According to r²SCAN+rVV10//rev-vdW-DF2, Si3H8 adsorbed on Si-terminated MnP-type RhSi(011) (axes b < a < c) precovered with 4.4 CH2CHCH2 per nm² (1.58 nm² cell) (remark: the same calculation in rev-vdW-DF2 missed its lab check on clean surfaces) has an adsorption energy, with more negative values meaning stronger binding of -0.48 eV.

According to LDA, calcium and tin co-doped zinc blende AlN, 25 at.% Ca and 25 at.% Sn on the cation sublattice (stress-free, one quasi-random Al24Ca12Sn12N48 cell) (remark: not checked against measurements) has an a lattice parameter of 4.680 Å.

At the r²SCAN ΔSCF level, an O atom (neighbours Zn at 1.94 Å (which has 4 O), Zn at 1.95 Å (4 O), In at 2.01 Å (5 O); 2.44 Å from the defect) at an O vacancy holding two H (charge 0; as two H on metals; the missing O was bonded to 1 In and 2 Zn; nearest metals Zn at 2.0 Å, In at 2.1 Å, Zn at 2.3 Å, In at 3.4 Å and In at 3.4 Å) in amorphous In-Zn oxide (In:Zn = 2:1) (remark: not checked against measurements; a learned potential made the glass) shows an O 1s core-level shift (CLS) from the mean O binding energy in the pristine film of -0.25 eV.

At the rev-vdW-DF2 level, atomic I adsorbed on Rh(111) precovered with 6.0 Cl per nm² (1.01 nm² cell) shows a shortest interfacial I–Rh bond, adsorbate I to surface Rh of 2.67 Å.

At the RPBE on r²SCAN geometries level, Sb migration by the vacancy mechanism in NbSi2 (space group P6222) (on Si's site, paired with a vacancy of Si) (remark: not checked against measurements; activation energies built on it missed their lab check) shows a barrier to long-range 3D migration of 1.14 eV and an E_saddle,max (solute hops) − E_min (solute–vacancy pair) of 0.77 eV.

At the HSE06 level, a Si vacancy near the interface of SiO2 on Si0.75Ge0.25(001) strained to Si (3.5 Å into the Si0.75Ge0.25 from interface 1, at a site bonded to 1 Ge + 3 Si) (remark: one site in one model) shows a M_tot (spin) for charge state -2 of 0.00 Bohr magnetons and a d_min(Si–Si) across the vacancy, q = -2 of 2.63 Å.

According to r2SCAN, a pair of substitutional silicon atoms on the Ru sublattice of ruthenium metal (space group P6_3/mmc) (96-site supercell, 3.82 Å apart, on lattice sites 3.79 Å apart, sharing 4 host neighbours) (remark: this method missed its lab check on indium's pairs in Cu and Ag; the interaction reaches far, so further shells and periodic images may matter) has a binding energy (positive for attraction) of 0.006 eV.

At the r²SCAN+rVV10 level, the ligand transfer F* + AlH(CH3)2 → H* + AlF(CH3)2, which hands H to a top Ga atom (originally bonded to 5 F) on GaF3(01-12) at its fivefold site (2.01 nm² cell) (remark: this method missed its lab check on barriers; a barrierless path may exist; a higher saddle may lie on the way; a lower path may exist; the saddle covers only a later part of the step; the saddle may be that of another motion) shows a forward activation energy, relative to the initial state (IS) of 0.01 eV, an ETS relative to the separated reactants of -2.86 eV and a max_(i<j) (Ej − Ei) along the reaction path, including desorption of 2.72 eV.

According to PBEsol, polar orthorhombic (Pca21) HfO2 with La on 6.25% of the cation sites and Ta on 6.25% of the cation sites ((001) film at -2% biaxial strain, one quasi-random Hf28La2Ta2O64 cell, uniform polarization reversal through the tetragonal structure) (remark: not checked against measurements) has a polarization switching barrier of 58.6 meV per formula unit, a relative energy of the reversed state (initial state = 0, dopants not redistributed) of -6.6 meV per formula unit and a Psp (half the switching charge along c) of 57.4 μC cm⁻².

At the r²SCAN+rVV10 level, lone cadmium atom on a free-standing one-layer 1T-HfS2 membrane with one missing S atom in the top face (where it lands from above) shows a QB(Cd) of 0.16 e, a Hirshfeld magnetic moment of Cd of 0.00 Bohr magnetons, a total spin magnetic moment of 0.0 Bohr magnetons and a shortest cadmium–hafnium distance of 3.15 Å.

According to r2SCAN, an In atom (neighbours O at 2.12, 2.15, 2.19, 2.21 and 2.38 Å; nearest metal In at 3.13 Å; 2.16 Å from the defect) at an O vacancy holding one H (charge 0; as H on metal; the missing O was bonded to 2 In and 1 Ga; nearest metals In at 1.7 Å, Ga at 2.0 Å, In at 2.2 Å, Zn at 3.8 Å and In at 3.9 Å) in In-Ga-Zn oxide (amorphous, 2:1:1 metal atomic ratio) (remark: not checked against measurements; a learned potential made the glass; it may ionize in a larger cell; this method's Ga and In couplings were 30 to 70% too small in two measured radicals; the isotropic part lacks core polarization; this form is never the stable one in HSE06) has a ¹¹⁵In isotropic hyperfine coupling constant of 1935 MHz, a ¹¹⁵In hyperfine interaction along the principal axis of weakest coupling of 1883 MHz, an A_mid(¹¹⁵In) (hyperfine principal value of intermediate magnitude) of 1884 MHz and a ¹¹⁵In A-tensor principal value (largest by absolute value) of 2038 MHz.

At the HSE06 level, O-site vacancy in 14:1 In:W amorphous oxide (cation atomic ratio) (mean over sites, Fermi level at the conduction band minimum, against ½O2) (remark: a learned potential made the glass; not checked against measurements; single trapped electrons weren't searched, and may be lower in hybrids) shows a formation energy in charge state +2 of 2.04 eV.

At the RPBE//rev-vdW-DF2 level, the decomposition of chemisorbed or physisorbed SiClF3 to surface-bound SiClF2 and F on Si/Ti-terminated Ti5Si3(0001) (remark: not checked against measurements; the program warned about an electronic state) shows a ΔE_rxn (species adsorbed separately) of -1.30 eV.

At the rev-vdW-DF2 level, Si3H8(ads) on C54-TiSi2(111) (Si-term., 13.2 F/nm² preadsorbed) (1.36 nm² cell) (remark: this method missed its lab check on clean surfaces; the surface itself rearranges; the layer rearranges into a lower form than its reference; it may split as it lands; the layer has a lower arrangement that the search missed; the search may have missed a lower arrangement of the layer; may include a further rebuilding of the surface; the layer is metastable) shows an adsorption energy, with more negative values meaning stronger binding of -0.41 eV.

According to rev-vdW-DF2, the loss of one H atom from adsorbed CH3N(CH2)CH2 to the Pt(111) surface, leaving CH3N(CH)CH2* and H* (remark: not checked against measurements) has a ΔE_rxn (species adsorbed separately) of -0.06 eV.

At the r²SCAN ΔSCF on r²SCAN+rVV10 geometries level, a C atom (in C8H25HfN4; bonded to 3 H and N; C-N 1.48 Å; one of 4 alike) of reacted Hf(NMe2)4 (turned into C8H26HfN4O (with H2O from the slab, on Ge and O)) on OH- and H-passivated Ge(100)-2×1 (one of each per dimer, OH lining one side of the row and H the other) (coverage 0.78 per nm²) (remark: not checked against measurements; other products may be lower) shows a carbon 1s core-electron binding-energy shift relative to C bonded to 3 H and N in gaseous Hf(NMe2)4, averaged over 8 such atoms of -1.01 eV, an initial-state part of the C 1s shift relative to C bonded to 3 H and N in gaseous Hf(NMe2)4, a mean over 8 such atoms of 0.62 eV and a final-state effect on the carbon 1s binding-energy shift relative to carbon bonded to 3 H and N in gas-phase Hf(NMe2)4, averaged over 8 such sites of -1.63 eV.

According to r²SCAN+rVV10, one Fe atom on free-standing monolayer h-BN with a six-atom hole (one ring) whose 6 rim atoms each carry one H (at the transition state for passing through) has an absolute out-of-plane displacement from the sheet mid-plane of 0.38 Å and a QB(Fe) of 0.46 e.

At the LDA level, an anatase TiO2 supercell of 16 formula units with 2 Y and 1 W substituting for Ti (lowest arrangement found, stress-free, space group P1, the ideal anatase cell's axes a ≤ b) (remark: not checked against measurements; includes local shifts around the defects) shows an average polar displacement of Ti along a of 0.018 Å, an avg. Ti polar shift ∥ b of 0.011 Å and a mean Ti polar displacement ⟨uc⟩ of 0.000 Å.

At the r2SCAN level, Y on Al's site in wurtzite AlN (space group P63mc) (net spin 1 μB at charge +1 and 0 μB at charge 0) (remark: one charge would lose its carrier to a band; this method missed its lab check) shows a (0/+) defect level above the top of the valence band of -0.24 eV and a (0/+) defect level below the bottom of the conduction band of 5.15 eV.

At the HSE06 level, a near-interface V_As–Cl defect at Al2O3 on the cation-terminated In0.5Ga0.5As(001) surface (2.0 Å into the In0.5Ga0.5As from interface 1, the upper cation-terminated (001) face of In0.5Ga0.5As against Al2O3) (remark: one site in one model; not checked against measurements) shows a binding energy with respect to atomic Cl (positive = exothermic binding), q = +2 → +2 of 4.65 eV.

At the ωB97M-V without VV10//ωB97X-D3(BJ) level, gaseous Mo(C2Me2)(CO)5 (name: (2-butyne)pentacarbonylmolybdenum) (remark: not checked against measurements) shows a static isotropic electronic polarizability α_iso of 25.5 Å3.

At the r²SCAN+rVV10 level, Sr on the In site in indium(III) antimonide shows a QTAIM charge of the Sr atom with the defect in the +1 charge state of 1.42 e and a QTAIM charge of the Sr atom with the defect in the -1 charge state of 1.36 e.

According to HSE06, O interstitial near the amorphous La2O3/amorphous SiO2 interface (5.3 Å into the amorphous La2O3 from interface 1, bonded to 3 La + 1 O at charge +2, bonded to 4 La at charge -2) (remark: one site in one model; includes a wider rearrangement of the stack; this method missed its lab check) has a U_eff (q = 0) of 1.42 eV.

At the HSE06 level, F on O's site next to interstitial H in HfSiO4 (space group I41/amd) (charge +1, spin 1/2, about C1 symmetry, nucleus: F with 1 Si at 1.70 Å and 2 Hf at 2.28 to 2.60 Å, part of the defect, 2.01 Å from the atom with the most spin) (remark: this charge is never the stable one; in a test radical the isotropic part was over 25% off the all-electron value) shows an isotropic ¹⁹F hyperfine coupling constant of 405 MHz and an anisotropic hf coupling A_aniso of ¹⁹F (A∥ = A_iso + 2A_aniso) of 115 MHz.